Simulation summary

CaSe2O5 (Pbca), interstitial O / r2SCAN with HSE06 band edges / (+1/0) level relative to the valence band maximum 0.99 eV / (+1/0) level's depth below the conduction band minimum 3.92 eV / (-1/-2) level relative to the valence band maximum 2.48 eV / (-1/-2) level's depth below the conduction band minimum 2.42 eV
cubic Ag3AuSe2 (No. 214), Ag vacancy defect / r2SCAN with HSE06 band edges / (0/-1) level relative to the valence band maximum 0.04 eV / (0/-1) level's depth below the conduction band minimum 0.85 eV
TeSeO4 (Cc), Sb on Te's site / r2SCAN with HSE06 band edges (remark: further charges may be stable) / (+1/-1) level relative to the valence band maximum 1.41 eV / (+1/-1) level's depth below the conduction band minimum 2.78 eV
4H-SiC (P63mc), Zn on C's site, site 2b at 1/3 2/3 0.44 / DD-RSH-CAM (remark: further charges may be stable) / (+1/0) level relative to the valence band maximum 1.88 eV / (+1/0) level's depth below the conduction band minimum 1.48 eV / (0/-1) level relative to the valence band maximum 2.50 eV / (0/-1) level's depth below the conduction band minimum 0.86 eV / (-1/-2) level relative to the valence band maximum 2.97 eV / (-1/-2) level's depth below the conduction band minimum 0.39 eV
rhombohedral BaMg3(CO3)4 (No. 155), O self-interstitial / HSE06 (remark: further charges may be stable) / (0/-1) level relative to the valence band maximum 2.71 eV / (0/-1) level's depth below the conduction band minimum 4.10 eV / (-1/-2) level relative to the valence band maximum 2.99 eV / (-1/-2) level's depth below the conduction band minimum 3.83 eV
zinc-blende GaSb (F-43m), Ga on Sb's site / HSE06 (remark: Ga_Sb(-1) may not be converged) / (-1/-2) level relative to the valence band maximum 0.23 eV / (-1/-2) level's depth below the conduction band minimum 0.53 eV
tetragonal HgBeTe2 (No. 122), Te vacancy defect / DD-RSH-CAM / (+2/0) level relative to the valence band maximum 0.58 eV / (+2/0) level's depth below the conduction band minimum 1.54 eV / (0/-2) level relative to the valence band maximum 1.16 eV / (0/-2) level's depth below the conduction band minimum 0.96 eV
triclinic tin(IV) iodate (Sn(IO3)4) (No. 2), Sn self-interstitial / r2SCAN+rVV10 with HSE06 band edges (remark: further charges may be stable) / (+4/+2) level relative to the valence band maximum 1.83 eV / (+4/+2) level's depth below the conduction band minimum 2.38 eV / (+2/0) level relative to the valence band maximum 2.27 eV / (+2/0) level's depth below the conduction band minimum 1.94 eV